DFT results

1. RaPt2 in P6/mmm, (10-12) surface: r²SCAN+rVV10 work function 2.96 eV
2. monoclinic Ga3CrO6 in P2_1/m: r²SCAN+U density 5.63 g/cm³, energy above competing phases -1 meV/atom
3. VNiB3 in I41/amd: r²SCAN volume 7.8 Å³/atom
4. orthorhombic Sc5O2N3 in Immm: r²SCAN surface energy of the lowest termination of the easiest face 1.38 J/m²
5. monoclinic CaYAlGeO6 in Pc: HSE06, of the electrons alone, at long wavelengths birefringence 0.015, refractive index 1.920
6. monoclinic VSbO5 in P2_1/c: r²SCAN+U+rVV10 density 5.57 g/cm³, energy above competing phases 30 meV/atom
7. trigonal Ni6AuGe2 in P-3m1, (0001) facet, slab: large: RPBE adsorption energy of H by RPBE -0.79 eV, adsorption energy of Cl by RPBE -1.17 eV, adsorption energy of H less that of Cl by RPBE 0.37 eV
8. trigonal ThRu2P2 in P3_221: HSE06 theoretical least direct gap 0.67 eV, theoretical band gap with spin-orbit coupling 0.52 eV
9. tetragonal Y4V3SiO16 in P-4m2: r²SCAN+U (remark: the magnetic order is undecided) net moment 0.04 μB/atom
10. kagome CsTi3Bi5, (0001) facet: r²SCAN+rVV10 surface energy 0.28 J/m2
11. trigonal NiSn4 in P3_121: r²SCAN volume 22.9 Å³/atom
12. Ba2IrO4 in C2/c, (010) surface: r²SCAN (remark: on (010), next to Ba and O) barrier to splitting adsorbed H2 in r2SCAN 0.17 eV, barrier to splitting gaseous H2 in r2SCAN 0.06 eV, energy of H2's fragments side by side in r2SCAN -0.29 eV, transition-state energy for splitting H2 in r2SCAN 0.06 eV
13. tetragonal Sn in P4_32_12: r²SCAN+rVV10 shear modulus 28 GPa, Young's modulus 68 GPa; vs expt.: Sn (I41/amd): Young's modulus = 55 GPa (polycrystal, rolled); Sn (β, I41/amd): shear modulus = 18 GPa
14. GaPO4 in P21/c, carriers: electrons: HSE06 with spin-orbit coupling where it matters, over all directions mean electron mass 0.56 m_e
15. Ba2PdO2Cl2 in I4/mmm: r²SCAN+rVV10 net moment 0.00 μB/atom
16. Y2Co2O7 in Fd-3m: r²SCAN+U volume 10.8 Å³/atom